DFT results

MnCoZn₂ (I4/mmm, #139), at 3 GPa | PBEsol | volume: 12.0 Å³ per atom